Simulation summary

crystal & symmetry & case & observed & functional & result \\
\hline
Y$_2$MnS$_4$ & Fd$\bar{3}$m, cubic & +1% uniaxial strain along [001] & - & hybrid DFT (HSE06) & magnetic moment 0.71 μB per atom \\
BaRh$_3$Pb$_2$ & P6/mmm, hexagonal & - & - & DFT (PBEsol) & lowest optical phonon at the zone centre (negative if imaginary) -29.14 cm⁻¹ \\
Pt2B & P4/mmm & - & - & MS-B86bl & density of states within about 0.4 eV of the Fermi level 0.271 states/eV per atom \\
tetragonal WO3 & P4/ncc & +1.5% uniaxial strain along [001], other dimensions held & unstrained WO3 (P21/c): band gap 2.6 eV & hybrid DFT (HSE06) & calculated band gap 2.16 eV \\